{"compound": "underdense amorphous InGaZnO4 of density 4.75 g/cm³", "system": "In atom (neighbours O at 2.06, 2.06, 2.07 and 2.09 Å; nearest metal Ga at 3.28 Å; 3.86 Å from the defect) at an O vacancy (charge +1; the missing O was bonded to 3 In; nearest metals In at 2.1 Å, In at 2.3 Å, In at 2.5 Å, Ga at 3.2 Å and Zn at 3.6 Å)", "method": "r2SCAN", "remark": "a learned potential made the glass; it may ionize in a larger cell; this form is never the stable one in HSE06", "s-channel spin population in the atom's projector augmented-wave sphere [electrons]": 0.009, "l = 1 projected spin population in the atom's PAW augmentation sphere [electrons]": 0.000, "d component of the site-projected spin magnetisation (PAW sphere) [electrons]": 0.000}